Simulation summary

formula & symmetry & case & method & remark & result \\
\hline
monoclinic HfO2 & - & Sr(Hf)–Cu(i) complex, charge +2, spin 1/2, about C1 symmetry, nucleus: Sr with 7 O at 2.28 to 2.53 Å, part of the defect, 2.37 Å from the atom with the most spin & r²SCAN on HSE06 geometries & - & quadrupole coupling eQVzz/h of ⁸⁷Sr -87.9 MHz; net spin on the atom (in its Voronoi cell) 0.018 electrons \\
HfZrO4 & Pc & Sr on Hf's site next to interstitial H, polar orthorhombic phase, Hf and Zr in alternate (001) planes, charge 0, spin 1/2, about C1 symmetry, nucleus: Sr with 8 O at 2.30 to 3.03 Å and 1 H at 2.81 Å, part of the defect, 2.32 Å from the atom with the most spin & HSE06 & this charge is never the stable one & quadrupole coupling eQVzz/h of ⁸⁷Sr -48.3 MHz; field-gradient asymmetry η 0.81; net spin on the atom (in its Voronoi cell) 0.022 electrons; net s spin on the atom (in its PAW sphere) 0.008 electrons; net p spin on the atom (in its PAW sphere) 0.013 electrons; net d spin on the atom (in its PAW sphere) 0.014 electrons \\
tetragonal TiSrO3 & I4/mcm & Ir(Ti), charge +1, spin 1, about C1 symmetry, nucleus: Sr with 12 O at 2.64 to 2.87 Å, 3.4 Å from the atom with the most spin & HSE06 & some of the distortion may be the host's own; the sign means little, as η is near 1 & quadrupole coupling eQVzz/h of ⁸⁷Sr -7.51 MHz; field-gradient asymmetry η 0.90 \\